Simulation summary

At the r²SCAN+rVV10 level, a vacant O site near the amorphous Al₂O₃/monolayer WSe₂ interface (1.7 Å from interface 1 in a-Al₂O₃, coordinated by 3 Al) (remark: one site in one model; shallow levels aren't counted) shows a stable charge across the gap of monolayer WSe2 of 0.00 e.
According to HISS, the H-decorated V_N near the interface of h-BN on 1L WSe₂ (1.9 Å into the h-BN from interface 1) (remark: one site in one model; shallow levels aren't counted; includes a wider rearrangement of the stack; its depth differs with its charge) has a stable charge across the gap of monolayer WSe2 of 0.00 e.